[r2SCAN on an unrelaxed geometry taken from a crystal] gaseous Mn2(C9H20N3)2(hmds)2 (C9H20N3 has SMILES CCN(CC)C(=[N-])N(CC)CC), from the crystal with space group P-1, 2 formula units per primitive cell (remark: the crystal's bond lengths may be wrong, to judge by measurements): energy of the S = 5 state relative to the broken-symmetry S = 0 state = 24 kJ/mol, energy of the S = 4 state relative to the broken-symmetry S = 0 state = 159 kJ/mol, energy of the S = 3 state relative to the broken-symmetry S = 0 state = 214 kJ/mol, energy of the broken-symmetry S = 1 state relative to the broken-symmetry S = 0 state = 330.0 kJ/mol, energy of the S = 2 state relative to the broken-symmetry S = 0 state = 349 kJ/mol, energy of the S = 0 state relative to the broken-symmetry S = 0 state = 660 kJ/mol